* hydrolytic cleavage of the tin–oxygen bond of the SnO₂ model compound Sn(OH)₃-OSn(OH)₃ by H2O in an aqueous medium, extra explicit H2O: 4, medium: pure water, reaction: hydrolysis: ωB97M-V/SMD//B3LYP-D4 (remark: this method missed its lab check; includes the metal's uptake of water; the metal may hold too few waters; forms with a further bridge, which can be much lower, were left out) relative electronic energy of the pre-reactive complex (separated reactants set to zero) -162.4 kJ mol⁻¹, ZPE-uncorrected electronic energy of the Sn–O scission saddle point relative to the separated-reactant limit -119.7 kJ mol⁻¹, electronic energy of the product complex relative to the isolated reactants -128.2 kJ mol⁻¹
* MoS₂, Mo primary knock-on atom (PKA), 2H polytype, bonded to 6 S, 150-atom cell at 0 K, at r2SCAN+rVV10's lattice, kicked about 3° off the line of one of its bonds, towards that neighbour, 3° from pointing at a bonded neighbour, 130° from the c axis, on a line that passes 0.1 Å from the S atom 2.4 Å ahead: r2SCAN molecular dynamics (remark: not checked against measurements) stored energy of the relaxed damage for a recoil energy of 17.2 eV 11.01 eV
* NH₃ adsorbed on fluorinated wurtzite ZnO(0001), with 5.6 bridging F per nm², molecular adsorption, coverage 0.92 nm⁻²: r2SCAN+rVV10 (remark: the slab has an unscreened polarization field; a bond of the surface opens) deformation energy of the surface 0.40 eV, adsorbate contribution to the deformation energy 0.01 eV, E_int between the deformed adsorbate and surface -1.80 eV, non-local van der Waals contribution to the adsorption energy -0.14 eV, ΔZPE_ads 0.12 eV, ω_max of the adsorbate (harmonic) 3549 cm-1
* amorphous In-Ga-Zn oxide (In:Ga:Zn = 1:1:4), Zn atom (bonded to 3 O and 1 H; to 4 O without the defect; 1.75 Å from the defect) at an O vacancy holding one H (charge +1; as H on metal; the missing O was bonded to 1 Ga and 3 Zn; nearest metals Ga at 1.7 Å, Zn at 1.9 Å, Zn at 2.5 Å, Zn at 2.6 Å and Zn at 3.2 Å): r²SCAN (remark: not checked against measurements; a learned potential made the glass; includes a lasting rearrangement of the glass; without the cell's charged background, about 0.2 eV higher per unit of positive charge; with the core hole its sign may differ) Zn 1s binding energy shift without final-state effects, relative to the Zn average in the defect-free film 0.67 eV, initial-state Zn 1s core-level shift (CLS) from the same atom's binding energy in the pristine structure 0.72 eV
* shandite-type Ni₃In₂S₂, r2SCAN lattice parameters and atomic positions: HSE06 + Boltzmann transport with a constant mean free path (remark: the same calculation in r2SCAN missed its lab check; so anisotropic that a polycrystal's value can lie far from the mean) ordinary R_H (B ∥ a, B → 0, 295 K) -2.74 ×10⁻¹⁰ m³/C, low-field ordinary Hall coeff. (295 K, B ∥ c, n-type negative) 3.70 ×10⁻¹⁰ m³/C, directional mean of the ordinary Hall coefficient for ω_cτ ≪ 1 at 295 K (R_H < 0 for electrons) -0.594 ×10⁻¹⁰ m³/C
* NiSi [No. 62], isolated [100] nanowire with a diameter of 0.77 nm, made, periodic Ni₁₀Si₁₀ cell of 20 atoms, current parallel to the wire, at 300 K: PBEsol on rescaled r2SCAN geometries (remark: not checked against measurements; partly reconstructed from the ideal cut) conductance in the ballistic limit 2.50 G₀, area-normalized ballistic conductance 0.419 ×10¹⁵ S/m², conductance per unit cross section relative to bulk in the ballistic limit 0.640, ratio of electrical conductivity to that of the bulk for a common constant relaxation time 0.190
* beta-Si₃N₄ [No. 176], As substituting for Si, net magnetization 0 μB (q = -1), 1 μB (q = -2): DD-r2SCAN (remark: it has rearranged away from the named sites; one charge is never the lowest (negative U); the carrier changes its orbital on the way; from an extrapolated curve; such barriers missed their lab check, and real ones can be far lower) electron capture barrier E_b (classical, CCD, initial charge state q = -1) 0.01 eV
* an isolated pair of neutral Mg and Nb atoms, lowest electronic state found, relative to the separate atoms: scalar-relativistic ωB97M-V (remark: not checked against measurements) E_int at R = 1.1 Å 66.19 eV, E_int at R = 1.2 Å 44.50 eV, E_int at R = 1.3 Å 29.96 eV, E_int at R = 1.4 Å 20.35 eV, E_int at R = 1.5 Å 14.03 eV, E_int at R = 1.6 Å 9.930 eV